Computed values

r²SCAN predicts that Cu3AuAl4O8 (R-3m) has a crystallographic density D_x of 6.36 g/cm3, an energy relative to competing phases of 36 meV per atom and an atomization energy per atom of 5.50 eV per atom.